With ωB97X-D3(BJ), we obtain for gaseous RhCl(PF3)2 (name: chlorobis(trifluorophosphine)rhodium) a charge on the Rh atom from Hirshfeld population analysis (HPA) of 0.13 e, a charge on the Cl atom from Hirshfeld population analysis (HPA) of -0.31 e, a least positive Hirshfeld charge on one trifluorophosphine ligand of 0.04 e and a most positive Hirshfeld charge on one trifluorophosphine ligand of 0.13 e.
With rev-vdW-DF2, we obtain for Mo(C6H6)2* → Mo(C6H6)* + C6H6* on NH-precovered Mo(110) (4.6 NH/nm²) (1.75 nm² cell) (remark: the saddle is mainly another motion than the bond's breaking) a molybdenum-carbon distance in the activated complex (bond being broken) of 2.19 Å, a ν_imag of the transition state (magnitude, slab frozen) of 55 cm-1, a net Bader charge of the adsorbate at the transition state of -0.94 e and a ZPE correction to Ea,fwd of -0.05 eV.
Calculations on La-substituted polar orthorhombic Hf0.5Zr0.5O2 with La on 6.25% of cation sites and 1.56% of the O sites vacant to compensate it (clamped to the polar phase's (111) plane at +1% biaxial strain, in its own lowest orientation, one quasi-random Hf15Zr15La2O63 cell) with r²SCAN+rVV10 yield a mean Bader charge on La atoms of 2.14 e, a mean Bader charge on Hf atoms of 2.73 e, a mean Bader charge on Zr atoms of 2.68 e and a mean Bader charge on O atoms of -1.36 e.
With HSE06, we obtain for a Fe substitutional on Y in YAl3N4 (Cm, #8) (an ordered alloy) (remark: this method missed its lab check on levels) a free-to-bound emission linewidth at 300 K (hole capture in charge state -1) of 0.57 eV.